Calculated properties

Interstitial In in InP (most stable geometry for each charge state) was studied in hybrid DFT (HSE06), where its relaxation volume (charge +2, Fermi level at the valence band top) equals 31.8 Å³, its relaxation volume (charge +2, Fermi level at the conduction band bottom) equals 60.2 Å³, its slope of the formation energy with tensile biaxial strain in the (001) plane (charge +2, Fermi level at the valence band top) equals -128 meV/% and its slope of the formation energy with tensile strain under uniaxial stress along [110] (charge +2, Fermi level at the valence band top) equals -63 meV/%.
Sc at the Si position in 3C-SiC (most stable geometry for each charge state) was studied in DD-r2SCAN (remark: the spin is unsure; not checked against measurements), where its relaxation volume (charge +1, Fermi level at the valence band top) equals 9.2 Å³, its relaxation volume (charge +1, Fermi level at the conduction band bottom) equals 8.9 Å³, its slope of the formation energy with tensile biaxial strain in the (001) plane (charge +1, Fermi level at the valence band top, minimum over orientations) equals -189 meV/%, its slope of the formation energy with tensile biaxial strain in the (001) plane (charge +1, Fermi level at the valence band top, maximum over orientations) equals -178 meV/%, its slope of the formation energy with tensile strain under uniaxial stress along [110] (charge +1, Fermi level at the valence band top, minimum over orientations) equals -104 meV/% and its slope of the formation energy with tensile strain under uniaxial stress along [110] (charge +1, Fermi level at the valence band top, maximum over orientations) equals -94 meV/%.